We ran HSE06 on r²SCAN+rVV10 geometries on a free-standing (101) film of 8 cation layers cut from polar orthorhombic (Pca21) HfO2 (polar axis c, with 1 × (O replaced by N on the positive face and H⁺ added on the negative face) per 36 Å² cell) (remark: not checked against measurements) and found that its specific surface energy (mean of both faces, relative to the crystal and free NH3 and H2O at 0 K) is 1.91 J/m², its E<sub>form</sub> referenced to monoclinic P21/c bulk and free molecular NH<sub>3</sub> and H<sub>2</sub>O at 0 K is 615.5 meV per cation, its polymorph energy of the bulk from which the slab was cut, measured from the monoclinic (P21/c) bulk is 72.4 meV per cation and its E(modified film + released H<sub>2</sub>O) − E(bare film + consumed NH<sub>3</sub>), per pair of charges added to the faces is -0.048 eV. We ran one-shot HSE06 on r²SCAN+rVV10 orbitals and geometries on an m-ZrO<sub>2</sub> (010) slab in vacuum (P21/c, 6 cation layers) (with 2 HF taken up on each face per 27 Å² cell) (remark: not checked against measurements) and found that its specific surface energy (mean of both faces, relative to the crystal and free HF at 0 K) is -0.82 J/m², its excess energy over the bulk monoclinic (P21/c) polymorph and free HF molecules at 0 K is -228.9 meV per cation and its binding energy per adsorbed HF relative to the pristine film (negative for favorable binding) is -1.770 eV.